ZrPb2O2Se2 (I4/mmm, No. 139), +3% uniaxial strain along [110] by SOGGA => harmonic average of the effective mass of holes over crystal directions 0.267 m0, strain energy E_s 10.82 meV/atom, longitudinal stress in uniaxial tension (+) or compression (−) 5.836 GPa
Zr2Ti2S7Se (P3m1, No. 156) by r2SCAN+D3(BJ) => median of the energy distribution of optical transitions 2.739 eV
KAsS3 (Immm) by DFT-PBEsol => V/N 26.6 Å^3/atom
YBaSe2F (P4/mmm, No. 123) by DFT (LDA) => elastic Debye temperature θ_D 292.0 K
Ta2W3Ti2 (R-3m) by HISS => V/N 16.4 Å^3/atom
Hf4Si2CN (P-3m1, No. 164) by MS1 => theoretical VBM–CBM gap 0.00 eV
Pd2CrO6 (C2/m, No. 12), spins alternating (110) planes by r2SCAN+rVV10 => maximum site-projected spin moment 2.066 μB, ΔE vs. ferromagnetic start 44.49 meV per Cr atom
lead-tin yellow type I (Pb2SnO4) (I4/mmm, No. 139), on the lattice of Ba2SnO4 by DD-RSH-CAM => theoretical minimum direct band gap 3.635 eV
RuNb7 (I4/mmm, No. 139) by LDA (VWN) => near-Fermi-level density of states (DOS, window half-width ≈ 0.2 eV) 0.819 states/eV per atom
Co3PdPt2 (P3m1, No. 156) by DFT-PBEsol => near-Fermi-level density of states (DOS, window half-width ≈ 0.2 eV) 0.964 states/eV per atom, spin polarization near the Fermi level -60.00 %, VRH shear modulus G 107.4 GPa, VRH Young's modulus 280.8 GPa, elastic stiffness constant C11 432.9 GPa, elastic stiffness constant C12 167.8 GPa
C6H8B2O4 (P-1, No. 2), -1.2% biaxial strain in the (010) plane by HSE06+D3 => distance from boron to the furthest atom in its first coordination sphere 1.558 Å, ε_zz (z normal to the (010) plane) 1.561 %
Ir8ReMn (P4/m, No. 83), spins 120° spiral by BLYP => maximum site-projected spin moment 3.081 μB